DFT (PBEsol) gives Cl substituting for C in Ti6CSb2 [P-62m] (1 in 6) a substitution energy of 0.60 eV.
BEEF-vdW gives Bi$_{\mathrm{S}}$ (site 5 of 7) in trigonal ordered TaWS$_{3.5}$Te$_{0.5}$ [P3m1, No. 156] (1 out of 21) (remark: doubtful: it includes the strain energy of another functional's geometry) a substitution energy of 2.25 eV.